First-principles data

At the r2SCAN+rVV10 with PBEsol's Born charges and ε∞ level, La/N co-doped BaZrO₃ perovskite (1 La replacing Ba and 1 N replacing O per 8 f.u.) (lowest-energy config. found, stress = 0, SG C2, pseudocubic a ≤ b ≤ c, single domain, 0 K, const. strain) (remark: not checked against measurements; functionals disagree on whether it's polar) shows an a-axis large-signal dielectric constant κ for a ±1 MV/cm field swing of 58.6, an induced dipole moment per unit volume along a at 1 MV/cm (stiffer bias polarity) of 4.96 μC/cm², a volumetric energy density on charging to 1 MV cm⁻¹ in the dielectrically stiffer sense along a of 2.36 J/cm³, a polarization change ΔP along a under 1 MV/cm applied in the dielectrically softer sense of 5.24 μC/cm² and an a-axis stored energy density U at 1 MV/cm for the softer polarity of 2.55 J/cm³. At the r²SCAN level, an In atom (bonded to 5 O; 3.95 Å from the defect) at an O vacancy holding one H (charge +1; as H on metal; the missing O was bonded to 1 In and 3 Zn; nearest metals Zn at 2.0 Å, In at 2.2 Å, Zn at 2.3 Å, In at 3.0 Å and Zn at 3.1 Å) in amorphous In-Zn oxide (In:Zn = 1:1) (remark: such values missed their lab check, which had only other elements; a learned potential made the glass; includes a lasting rearrangement of the glass) shows a C_Q(¹¹⁵In) of 162 MHz and an electric field gradient asymmetry parameter of 0.85. According to transition-state theory on PBEsol with r2SCAN+rVV10's prefactor, a single Ti adatom on the Nb(100) surface (remark: the same calculation in r2SCAN+rVV10 missed its lab check on barriers; functionals disagree on its spin) has a rate constant k_hop(25 °C) per path, easiest direction of 4200 s⁻¹, a rate constant k_hop(100 °C) per path, easiest direction of 280000 s⁻¹, a rate constant k_hop(250 °C) per path, easiest direction of 3.2e+07 s⁻¹ and a rate constant k_hop(400 °C) per path, easiest direction of 4.6e+08 s⁻¹. At the PBEsol level, S diffusion along the Ir(111)/O-terminated α-quartz SiO₂(0001) coincidence interface (13:4 coincidence cell, rotation angle 13.9°, SiO₂ strained by -0.4% and -0.4%) (remark: the same calculation in r2SCAN missed its lab check; an idealized interface) shows a ΔE_sub of S relative to the most stable S state there of 0.31 eV, a ΔE(S_Ir–V_Ir) vs. the lowest-energy S configuration there of 0.06 eV and an energy of the S interstitial/interstitialcy relative to the lowest-energy S configuration there of 0.00 eV. According to r2SCAN on r2SCAN+rVV10 geometries, the reaction Nb-O + H2 → Nb-H + H-O of one molecule with one Nb-O bond in amorphous Nb2O5 (at one 3.99 Å bond picked for a low transition state, with the attacked Nb bonded to 6 O, and the leaving O to 2 Nb at angles of 55° and 167° to the bond) (remark: barely checked against measurements; a learned potential made the glass; other bonds change too; probably about 0.2 eV too low, to judge by coupled cluster on molecules; the search is unsure in glasses with a metal; reducing the cations instead may be far more favourable; the attacked bond doesn't fully break; counted from a lower form of the glass) has a TS energy (relative to the isolated molecule and bare glass) of 0.77 eV. According to RPBE//rev-vdW-DF2, Ir(cod)Cp adsorbed on Ir(211) precovered with 7.7 NH per nm² (1.82 nm² cell, cod: 1,5-cyclooctadiene) (remark: the same calculation in rev-vdW-DF2 missed its lab check on clean surfaces) has a formation energy (against Ir(cod)Cp(g)) of 2.49 eV and an adsorption energy penalty vs. the clean surface (positive = weaker binding) of 3.77 eV. At the rev-vdW-DF2 level, the band of the bend of OH bonded to Hf (mixed with the torsion of OH bonded to Si; one mode per cell) at the reacting site after the step O-HfCl2(OH)* + H2O → O-HfCl(OH)2* + HCl (earlier: HfCl4 binds at O-H and loses Cl as HCl, then H2O replaces the grafted group's Cl with OH, releasing HCl) on α-cristobalite SiO2(101) with 4.9 single silanols per nm² (1.6 nm² cell) (remark: not checked against measurements; the product may have lower forms; less sure, as it couples to atoms that were held) shows an infrared intensity per cell for polarization perpendicular to the surface of 6.0 km/mol. At the HSE06 on r2SCAN geometries level, an O atom (bonded to 3 In at 2.04 to 2.05 Å) in amorphous In-Ga oxide (In:Ga = 2:1) (defect-free, quenched sample 7) (remark: such values missed their lab check; a learned potential made the glass) shows a ¹⁷O quadrupolar coupling constant C_Q of 5.72 MHz. At the PBEsol at r2SCAN's lattice level, a complex of silicon-site magnesium and carbon-site phosphorus in 4H-silicon carbide (space group P6₃mc, no. 186) (4H polytype, charge -1, C3v symmetry, local vibrational mode: the highest of 5, mostly of atoms other than the defect's Mg, 2-fold degenerate) (remark: may lie within the host's longitudinal optical band) shows a vibrational frequency in the harmonic approximation of 961 cm^-1. According to DD-RSH-CAM, hafnium-site bismuth in CdI2-type hafnium disulfide has a nearest-neighbour Bi–S distance, charge state 0 of 2.67 Å, a Bi dopant offset from the lattice site at q = 0 of 0.01 Å, a nearest-neighbour Bi–S distance, charge state -1 of 2.70 Å and a Bi dopant offset from the lattice site at q = -1 of 0.01 Å. According to HSE06 (partly with r2SCAN force constants) + T-matrix, aluminum-site copper in sapphire (aluminum oxide) (charge state -2, Cu relaxed off-center) (remark: not checked against measurements; the defect's scattering is probably a little low; a charged defect's resonance can depend on the cell's size) has a lowest resonant phonon-scattering frequency, sharp or broad, from the scattering phase shifts of 2.7 THz. According to r²SCAN, the 12 O atoms (those within 4 Å of the defect) at an O vacancy (charge +2; the missing O was bonded to 3 In; nearest metals In at 2.0 Å, In at 2.3 Å, Zn at 3.3 Å, In at 3.3 Å and In at 3.6 Å) in amorphous In-Zn oxide (In:Zn = 2:1) (remark: not checked against measurements; a learned potential made the glass; the structure isn't a minimum in HSE06; includes a lasting rearrangement of the glass; without the cell's charged background, about 0.2 eV higher per unit of positive charge) has an average defect-induced change in the initial-state O 1s binding energy of the same atoms of -0.10 eV. At the ωB97M-V//ωB97X-D3(BJ) level, the encounter complex in the gas-phase protolytic reaction of WO₂Cl₂ with CH₃CH₂OH yielding WO₂(CH₃CH₂O)Cl and HCl (calculated as a singlet) (remark: not checked against measurements) shows an enthalpy relative to the separated reactants at 298 K of -56.5 kJ/mol. According to r2SCAN+rVV10, a single W adatom on Cu(111) with Cr in a quarter of its top layer (remark: not checked against measurements; the search for paths was incomplete; a saddle lies slightly off the traced path; functionals disagree on its spin; the added element's arrangement is assumed) has an activation energy for adatom hopping along the easiest direction of 0.187 eV. According to r2SCAN+rVV10, one Cd atom on free-standing monolayer 1H-MoTe2 with O in place of one Te of the upper face (at the transition state for passing through) has a deformation energy, E_def, of the 2D sheet of 3.71 eV. At the LAK ΔSCF on r2SCAN geometries level, an O atom (neighbours In at 2.06 Å (which has 5 O), Zn at 2.07 Å (4 O), In at 2.22 Å (6 O), In at 2.26 Å (5 O); 2.63 Å from the defect) at interstitial H (charge -1; as H on metal; nearest metals In at 1.8 Å, In at 2.3 Å, In at 2.5 Å, In at 3.1 Å and In at 3.1 Å) in amorphous In-Zn oxide (In:Zn = 5:1) (remark: not checked against measurements; a learned potential made the glass; usually not the lowest form at this charge; includes a lasting rearrangement of the glass; without the cell's charged background, about 0.2 eV higher per unit of positive charge) shows a ΔEB(O 1s) with respect to the pristine-film O average of -0.12 eV. According to r2SCAN+rVV10, the etch step *TaO + *F → TaOF(g) (the Ta is an adatom, and takes F from the terrace) on Ta(110) with a terrace F coverage of 0.8 nm⁻² (1.23 nm² surface cell) has a TS Bader partial charge on the reacting F atom of -0.82 e. According to harmonic transition-state theory on optB88-vdW//rev-vdW-DF2, the reaction Rh(Me-amd)(CO)2* → Rh(Me-amd)(CO)* + CO* on Rh(111) precovered with 10.2 O per nm² (1.57 nm² cell, Me-amd: N,N'-dimethylacetamidinate) (remark: the same calculation in rev-vdW-DF2 missed its lab check on clean surfaces' barriers; may be too fast, as any rise to the separated fragments isn't counted) has a base-10 logarithm of the forward reaction rate constant in s⁻¹ at 200 °C of 10.6, a base-10 logarithm of the forward reaction rate constant in s⁻¹ at 300 °C of 11.2, a base-10 logarithm of the forward reaction rate constant in s⁻¹ at 400 °C of 11.6 and a log10 of the reactive sticking probability at 300 °C, assuming no blocking by the layer of 0.0. At the r²SCAN level, GaSb (F-43m) at a substitutional S doping level of 2.7×10²⁰ cm⁻³ (Sb-site dopant fraction x = 1.56%) (regular array of uncharged dopant atoms, r2SCAN+rVV10-optimized cell of the undoped host, spin-orbit effects omitted) (remark: not checked against measurements) shows an undoped-host L-valley offset EL − Ec of 0.194 eV and a Δ-valley energy at 0.81 Γ–X relative to the CBM (undoped) of 0.558 eV. At the rev-vdW-DF2//r2SCAN+rVV10 level, the reaction S-H* + SiH3(NiPr2) → S-SiH3* + HNiPr2 (first ligand exchange) on mixed SH- and H-terminated Ge(100)-(2×1), one of each on every dimer, SH all on one side of the dimer row (1.28 nm² surface cell) (remark: not checked against measurements) shows an E_ads before reaction (negative = bound) of -0.49 eV, a ΔE_rxn from the separated reactants to the separated products of -0.45 eV, a reaction energy ΔE, separated reactants → adsorbed products (before desorption) of -0.85 eV and a desorption energy E_des (gaseous product) of 0.39 eV. According to rev-vdW-DF2, Co(tmeda)Cl2 adsorbed on Co/Si-terminated CoSi2(110) (tmeda: tetramethylethylenediamine) (remark: some starts fell apart, so it may be short-lived) has a vibrational zero-point energy change accompanying adsorption of 0.04 eV, a sum of net atomic Bader charges over the adsorbate of -0.54 e, a change in work function due to adsorption of one adsorbate per 1.62 nm² of -1.28 eV and an upper end of the adsorbate's harmonic vibrational spectrum of 3061 cm^-1. At the r2SCAN+rVV10 level, a shorted capacitor of tetragonal (P4mm) KNbO3 (001) between Co-ended CoAl(001) electrodes (16 cation planes thick, ending in NbO2 below and KO above, CsCl-type CoAl strained to fit the film, abrupt single-domain model, polarized toward the top interface) (remark: not checked against measurements; carriers spilled into the film in r2SCAN+rVV10, so barriers and fields reflect a pinned band edge, not the interface) shows an electric field in the film perpendicular to the interfaces (positive in the polarisation direction) of -2.0 MV/cm. At the PBEsol level, the band of the bend of OH bonded to two Hf (the highest in wavenumber of 7 such; one mode per cell) at the reacting site after the step O-HfCl3* + H2O → O-HfCl2(OH)* + HCl (earlier: HfCl4 binds at O-H and loses Cl as HCl) on amorphous HfO₂ surface model (OH coverage = 6.7 nm⁻²) (cell area 1.2 nm²) (remark: not checked against measurements; one small patch, and a learned potential made the glass; the product may have lower forms) shows an infrared intensity per cell for polarization perpendicular to the surface of 2.3 km/mol. At the r2SCAN+rVV10//rev-vdW-DF2 level, the reaction SiH4* → SiH3* + H* on Si-terminated IrSi(011) (axes b < a < c) precovered with 4.4 PF3 per nm² (surface cell area 1.57 nm²) (remark: the same calculation in rev-vdW-DF2 missed its lab check on clean surfaces' barriers; the saddle is mainly another motion than the bond's breaking) shows a transition-state energy relative to the adsorbed reactant of 0.11 eV and a transition-state energy referenced to the vapor-phase reactant of -0.15 eV.